When SrMgCuGa₂ in Imm2 is calculated with r²SCAN, the optical absorption per unit volume of a small spherical particle in water between 400 and 700 nm is 17 μm²/μm³ and the optical absorption per unit volume of a small spherical particle in water between 700 and 1350 nm is 6.1 μm²/μm³.

When C10H17AuCuN6O in P-1 is calculated with r2SCAN+rVV10, the energy above the convex hull is 291 meV atom⁻¹, the cohesive energy per atom is 4.36 eV atom⁻¹, the density is 2.26 g cm⁻³ and the ΔE_f with SOC is -0.017 eV atom⁻¹.

When SrIn₂P₂ in R-3m is calculated with r2SCAN+rVV10, the calculated E_g is 0.70 eV.

We ran r2SCAN+rVV10 on CrH₁₆C₈O₂Br₂ in P-1 and found that its electron DOS mass m_de is 8.9 mₑ, its effective density of states at the conduction band edge at 300 K is 6.7e+20 cm^-3, its energy offset of the next same-spin conduction band is 1.60 eV, its effective hole mass is 8.2 mₑ, its DOS effective mass m*_DOS (holes) is 11 mₑ and its VB effective density of states at 300 K is 9e+20 cm^-3.

When SrVO3 in P21/m is calculated with r2SCAN+U, the zz component of the Sr electric-field-gradient tensor in its principal axis system is 5.29 ×10²¹ V/m², the EFG asymmetry (Sr) is 0.69, the absolute value of the nuclear quadrupole coupling constant of strontium is 39.0 MHz, the highest-frequency Sr NQR line is 6.25 MHz, the zz component of the V electric-field-gradient tensor in its principal axis system is -2.54 ×10²¹ V/m² and the EFG asymmetry (V) is 0.70.

We ran r2SCAN+U on BaCoO₂Cl in Cmcm and found that its highest spin moment in any atom-centred sphere is 1.73 μ_B.

When La₃Ru₂Pd in P4/mmm is calculated with r²SCAN, the Fermi-level density of states is 0.40 per eV per atom.

We ran r2SCAN+rVV10 on Rb₃Ca₂PaS₆ in C2/m and found that its energy separation between the two highest valence bands is 0.04 eV.

We ran r²SCAN on Li₃Mg₅GeSb₃ in R3m and found that its energy above the convex hull is 15 meV atom⁻¹, its cohesive energy per atom is 2.67 eV atom⁻¹, its density is 3.41 g cm⁻³ and its ΔE_f with SOC is -0.599 eV atom⁻¹.

We ran r²SCAN on NaCu₂U₂S₆ in P-1 and found that its energy above the convex hull is 26 meV atom⁻¹, its cohesive energy per atom is 4.72 eV atom⁻¹, its density is 5.37 g cm⁻³ and its ΔE_f with SOC is -1.317 eV atom⁻¹.

We ran r²SCAN on the 119Sn Mössbauer spectrum of Y3SnS2 in P-3m1 and found that its δ_IS (Sn, rel. to CaSnO₃ or SnO₂) is 2.00 mm/s, its quadrupole splitting ΔE_Q of Sn is 1.34 mm/s, its zz component of the Sn electric-field-gradient tensor in its principal axis system is -16.2 ×10²¹ V/m² and its EFG asymmetry (Sn) is 0.00.

We ran r2SCAN+U on CsFeAsF6 in C2 and found that its conduction-band effective mass is 1.70 mₑ.

We ran r2SCAN+SOC on ordered MgGeAs₁.₅P₀.₅ in C2 and found that its spin-orbit split-off energy is 0.24 eV, its VB spin splitting is 3 meV, its valence-band spin-splitting strength α_v is 0.17 eV Å, its conduction-electron spin splitting is 1 meV and its spin-splitting parameter α of the conduction band is 0.13 eV Å.

When Zn₂GaCr₃Se₈ in R-3m is calculated with r²SCAN, the hydrostatic pressure coefficient of the energy gap is 10.1 meV/GPa, the calculated volumetric deformation potential of the energy gap is -0.77 eV, the calculated volume deformation potential of the minimum direct band gap is -0.77 eV, the slope of ln(magnetic moment) vs. ln(volume) is 0.47 and the bulk modulus (K) is 76.3 GPa.

When Ba₇Pt₃ in P6₃mc is calculated with r²SCAN, the shortest Ba–Pt bond length is 3.11 Å.

When Y₁₂Ru₆Bi in Im-3 is calculated with r²SCAN, the magnetic moment per atom is 0.09 μ_B/atom.